Simulation summary

Hf3ZrS8 in C2/m, +3% biaxial strain in the (100) plane by PBE+D3(BJ) (remark: doubtful) => E_strain 18.82 meV/atom
hafnium titanium nickel silicide (Hf2TiNiSi4) in Pm, +1.8% shear deformation between [100] and [010] by PET-MAD-S 1.6 (machine-learned potential) => E_strain 1.492 meV/atom, τ_shear 1.693 GPa
hafnium zirconium tungsten carbide (Hf2ZrWC4) in C2/m, under biaxial strain of -1.5% in the (100) plane, other dimensions fixed by SevenNet-l3i5 (machine-learned potential) => E_strain 10.55 meV/atom, half-trace of the in-plane stress tensor (compression negative) -9.555 GPa
Sr2AsF in P4/mmm, under biaxial strain of -3% in the (001) plane, other dimensions fixed by DFT-LDA => E_strain 24.79 meV/atom, half-trace of the in-plane stress tensor (compression negative) -5.776 GPa
Ti2ZrCN2 in P3m1, -2% uniaxial strain along [1-100] by PET-OMat-S (machine-learned potential) => E_strain 5.039 meV/atom, tension-positive uniaxial stress -7.574 GPa
P-gold monobromide, biaxial ε∥ = +2.4%, (001) plane by MACE-MPA-0+D3(BJ) (machine-learned potential) => E_strain 2.094 meV/atom, half-trace of the in-plane stress tensor (compression negative) 0.504 GPa
SiO2 in Ima2, +1.5% shear strain between [001] and [100] by PET-OMAD-S (machine-learned potential) => E_strain 0.266 meV/atom, τ_shear 0.286 GPa
ordered Ge0.875Si0.125 in P3m1, under biaxial strain of +3% in the (0001) plane, other dimensions fixed by DFT (r2SCAN) => E_strain 22.78 meV/atom, half-trace of the in-plane stress tensor (compression negative) 5.052 GPa
ordered InP0.5As0.5 in P-4m2, biaxial ε∥ = +3%, (001) plane by LAK => E_strain 12.54 meV/atom, half-trace of the in-plane stress tensor (compression negative) 2.201 GPa
rhombohedral caesium germanium chloride, under uniaxial strain of +1.5% in the [1-100] direction, other dimensions fixed by SevenNet-l3i5 (machine-learned potential) => E_strain 0.386 meV/atom, tension-positive uniaxial stress 0.236 GPa
Ni-Fe compound NiFe in R-3m, biaxial ε∥ = +1.5%, (0001) plane by EAM (force field) => E_strain 4.948 meV/atom, half-trace of the in-plane stress tensor (compression negative) 4.500 GPa
indium gallium aluminum phosphide (InGa3Al2P6) in Pm, +1.5% [010] uniaxial strain by SevenNet-l3i5 (machine-learned potential) => E_strain 1.553 meV/atom, tension-positive uniaxial stress 1.520 GPa
Ta-Nb-Mo-Co compound TaNbMo2Co12 in P-6m2, biaxial ε∥ = +0.5%, (0001) plane by PET-OMat-S (machine-learned potential) => E_strain 0.900 meV/atom, half-trace of the in-plane stress tensor (compression negative) 2.438 GPa
barium iron tantalate (Ba2FeTaO6) in P4/mmm, under biaxial strain of +3% in the (001) plane, other dimensions fixed by DFT (PBE) (remark: not the ground state; doubtful) => E_strain 25.23 meV/atom
InGaNAs in R3m, biaxial ε∥ = -1.2%, (0001) plane by PET-MAD-S 1.6 (machine-learned potential) => E_strain 1.595 meV/atom, half-trace of the in-plane stress tensor (compression negative) -1.080 GPa
YInN2 in P4/nmm, -0.75% biaxial strain in the (001) plane by MACE-MPA-0+D3(BJ) (machine-learned potential) => E_strain 1.453 meV/atom, half-trace of the in-plane stress tensor (compression negative) -2.297 GPa
Co-Ag-Al compound CoAgAl2 in P4/mmm, biaxial ε∥ = -1.2%, (001) plane by PET-OMat-S (machine-learned potential) => E_strain 0.504 meV/atom, half-trace of the in-plane stress tensor (compression negative) -0.837 GPa
ZnHgSeTe in Pmm2, biaxial ε∥ = +1.5%, (001) plane by DFT-LDA => E_strain 2.127 meV/atom, half-trace of the in-plane stress tensor (compression negative) 0.814 GPa
vanadium gallium silicide (V6GaSi) in Pm-3, biaxial ε∥ = +3%, (001) plane by DFT (PBE) (remark: doubtful) => E_strain 17.59 meV/atom
lanthanum yttriate (LaYO3) in P-3m1, biaxial ε∥ = -1.5%, (0001) plane by DFT (PBEsol) => E_strain 5.670 meV/atom, half-trace of the in-plane stress tensor (compression negative) -4.084 GPa
niobium chromium selenide (Nb2CrSe4) in C2/m, +2% [100] uniaxial strain by SevenNet-0 (machine-learned potential) => E_strain 1.937 meV/atom, tension-positive uniaxial stress 1.669 GPa
strontium titanium ruthenium oxide (Sr2TiRuO6) in P4/mmm, biaxial ε∥ = +2.4%, (001) plane by PET-OMat-S (machine-learned potential) => E_strain 13.35 meV/atom, half-trace of the in-plane stress tensor (compression negative) 6.940 GPa
B2 CoAl in Pm-3m, +2% biaxial strain in the (001) plane, other dimensions held by PET-OMat-S (machine-learned potential) => E_strain 10.71 meV/atom, half-trace of the in-plane stress tensor (compression negative) 7.061 GPa
niobium titanium vanadium oxide (Nb2TiVO8) in Pmmm, under biaxial strain of +3% in the (001) plane, other dimensions fixed by MACE-MPA-0 (machine-learned potential) => E_strain 27.49 meV/atom, half-trace of the in-plane stress tensor (compression negative) 11.72 GPa